Computed values

- cubic PtAl2 (space group Fm-3m, cubic), fluorite-type structure, in tension along [110], other stresses relaxed: r2SCAN volume strain ε_V in tension at ε = 1% 0.3 %, volume strain ε_V in tension at ε = 2.5% 0.9 %, volume strain ε_V in tension at ε = 5% 1.9 %, volume strain ε_V in tension at ε = 7.5% 3.2 %, volume strain ε_V in tension at ε = 10% 4.6 %, volume strain ε_V in tension at ε = 12.5% 6.1 %